Formula & Space group & Case & Functional & Remark & Formation energy [eV] \\
\hline
BiInMg$_{14}$ & P4/mmm & In$_{\mathrm{Mg}}^{×}$ (site 3 of 5), 32-atom supercell, referenced to the pure elements & AM05 & doubtful: it includes the strain energy of another functional's geometry & 0.0 \\